Q: What does LDA give for orthorhombic Br2FTl3 (Immm)?
A: The orientationally averaged effective hole mass (harmonic average) is 0.428 m₀.

Task: estimate the BEEF-vdW result for LiTiPdGa (F-43m).
Answer: orientationally averaged effective hole mass (harmonic average) 1.058 m₀, Hill-averaged shear modulus G_H 56.89 GPa, polycrystalline Young's modulus (Hill) 145.8 GPa, elastic modulus C11 143.2 GPa and elastic modulus C12 94.92 GPa

Q: What does LDA give for rhombohedral ordered PbS0.2Te0.8 (R-3m)?
A: The orientationally averaged effective hole mass (harmonic average) is 0.114 m₀.

Task: estimate the GLLB-SC result for ScBiSe3 (P21/m).
Answer: orientationally averaged effective hole mass (harmonic average) 0.545 m₀